DFT results

Task: estimate the optB86b-vdW result for a neutral O vacancy (site 2 of 2) in ScAl3O6 (R3) (40-atom cell, from the pure elements) (remark: doubtful: it includes the strain energy of another functional's geometry).
Answer: defect formation energy 7.07 eV

Task: estimate the DFT-PBE result for the (101) surface of BaSrCl4 (P4/mmm) (8.2 Å film).
Answer: electron affinity 1.82 eV

Task: estimate the MACE-MPA-0 (machine-learned potential) result for L12 Fe3Ni.
Answer: volume 11.6 Å³ per atom

Task: estimate the DFT-PBEsol result for a (110) film of LiZnP (about 8 Å thick, with Ag for the outermost Li).
Answer: ionization potential 4.44 eV

Task: estimate the PET-MAD-S 1.6 (machine-learned potential) result for a neutral Ti-on-Zr antisite defect (TiZr) in ZrTi3Si3Ge (Pm, #6) (32-atom supercell, referenced to the pure elements).
Answer: defect formation energy 0.34 eV

Task: estimate the DFT-PBE result for a neutral Ca monovacancy (VCa) in CaSi2 (P4_332, #212) (24 atoms per supercell).
Answer: mean outward shift of the defect site's first shell of neighbours -0.018 Å and largest shift of a host atom 0.127 Å

Task: estimate the rSCAN result for a (11-20)-oriented surface of SrMg2N2 (P-3m1, #164) (5.5 Å thick film).
Answer: electron affinity 3.05 eV

Q: What does vdW-DF2 give for TiSe2 (C2/m, #12)?
A: The density of states within about 0.4 eV of the Fermi level is 0.314 states/eV per atom.

Task: estimate the DFT (LDA) result for a 2D sheet of ordered Sn0.5Ge0.5S2 (P2/m, #10) (1-layer-thick film).
Answer: ionization potential 6.67 eV

Q: What does DFT-PBEsol give for Cd substituting for Al in In2GaAlN4 (P3m1) (1 in 4)?
A: The computed widest gap near the Fermi level is 0.554 eV and the computed gap between filled and empty levels is 0.000 eV.

Task: estimate the PET-OMat-S (machine-learned potential) result for W3GeSi5 (Fmm2, #42).
Answer: shear modulus (Hill average) 151.4 GPa, Young's modulus (Hill average) 365.2 GPa, Poisson's ratio (Hill average) 0.206, longitudinal speed of sound in a polycrystal 6.359 km/s, transverse speed of sound in a polycrystal 3.870 km/s and elastic Debye temperature 528.7 K

Task: estimate the DFT-PBE result for a neutral H interstitial defect (H_{i}) in ilmenite LiNbO3 (40 atoms per supercell).
Answer: net spin moment of the cell 1 μB and largest spin moment on one atom 0.515 μB

Q: What does DFT-r2SCAN give for the (010) surface of TiNbSiGe (Cm) (9.1 Å film)?
A: The surface energy is 1.72 J/m².

Q: What does LAK give for a neutral W monovacancy (VW) (next to 1 Mo, 1 Nb, 3 Ta and 9 W) in TaNbW5Mo (R3m, #160) (32 atoms per supercell)?
A: The density of states within about 0.4 eV of the Fermi level is 0.511 states/eV per atom.

Task: estimate the PBE+D3 result for Li2CdCl4 (Fd-3m, #227).
Answer: energy of formation -1.66 eV per atom

Q: What does PET-OMat-S+D3(BJ) (machine-learned potential) give for InAl2As2Sb (Imm2, #44)?
A: The shear modulus (Hill average) is 28.04 GPa, the Young's modulus (Hill average) is 72.71 GPa, the Poisson's ratio (Hill average) is 0.297, the Vickers hardness (empirical estimate) is 4.234 GPa, the longitudinal speed of sound in a polycrystal is 4.595 km/s and the transverse speed of sound in a polycrystal is 2.470 km/s.

Q: What does DFT-PBEsol give for ScZnAlO4 (R3m, #160)?
A: The elastic constant C33 is 304.6 GPa and the elastic constant C44 is 63.37 GPa.

Task: estimate the PET-OMAD-S (machine-learned potential) result for a (101)-oriented surface of Zr4AuP (P4/mcc, #124) (6.2 Å thick film).
Answer: surface energy 1.62 J/m²

Task: estimate the DFT (LDA) result for P incorporated on the S sublattice (PS) (site 4 of 4) in CdZn2S3 (R3, #146) (1 in every 12 substituted) (remark: doubtful: it includes the strain energy of another functional's geometry).
Answer: substitution energy 2.55 eV

Task: estimate the DFT (LDA) result for Y incorporated on the Mg sublattice (YMg) (site 1 of 2) in ordered Mg0.5Zn0.5O (Cm, #8) (1 in every 9 substituted).
Answer: computed widest gap near the Fermi level 1.875 eV and computed gap between filled and empty levels 0.000 eV
Measurements on Mg0.5Zn0.5O (alloy) find a band gap of 4.5 eV (film, metastable solid solution).

Q: What does MACE-MPA-0 (machine-learned potential) give for a (001)-oriented surface of Co3Cu2 (Immm, #71) (6.3 Å thick film)?
A: The surface energy is 1.57 J/m².

Task: estimate the HSE06@PBE result for a (10-10)-oriented surface of 4H-SiC (H-passivated thin film, t = 5.4 Å).
Answer: electron affinity 1.52 eV

Task: estimate the HSE06@PBE result for a 2D sheet of ordered GaTe0.5Se0.5 (P3m1, #156) (1-layer-thick film) (remark: doubtful).
Answer: electron affinity 3.50 eV

Task: estimate the DFT-PBEsol result for ordered NaBr0.25Cl0.75 (Pm-3m, #221).
Answer: density 2.517 g/cm³, mean distance to the nearest neighbour 2.842 Å, lattice constant a 5.683 Å, mean distance from Br to its 6 nearest neighbours 2.842 Å and mean distance from Cl to its 6 nearest neighbours 2.842 Å

Q: What does PBE+D3(BJ) give for a sheet of MoSTe (P-3m1) (3 layers) (remark: doubtful: the gap is so narrow that the bands may be crossed or inverted)?
A: The computed band gap is 0.11 eV.

Q: What does DFT-HSE06 give for a 2D sheet of Sn2MgCdO4?
A: The computed band gap is 2.54 eV.

Task: estimate the DFT (LDA) result for a (11-20)-oriented surface of ordered Al0.5Ga0.5P (P3m1, #156) (7.8 Å thick film) (remark: doubtful: it includes the strain energy of another functional's geometry).
Answer: surface energy 0.92 J/m²

Task: estimate the DFT (LDA) result for the (11-20) surface of In3Ga2P3As2 (R3m) (8.2 Å film).
Answer: ionization potential 5.24 eV

Task: estimate the DFT-PBEsol result for Lu2S3 (R-3c).
Answer: volume 23.1 Å³ per atom

Task: estimate the DFT-HSE06 result for a (11-20)-oriented surface of CuPt-ordered InP0.5As0.5 (R3m, #160) (6.3 Å thick film).
Answer: computed smallest direct gap 1.401 eV

Task: estimate the DFT-PBE result for a (101)-oriented surface of Bi2O2Se (I4/mmm, #139) (3.7 Å thick film).
Answer: electron affinity 3.46 eV

Q: What does PBE+D3(BJ) give for a (001)-oriented surface of ordered Ge0.5Si0.5O2 (P-42_1m, #113) (16.7 Å thick film)?
A: The computed band gap is 1.10 eV.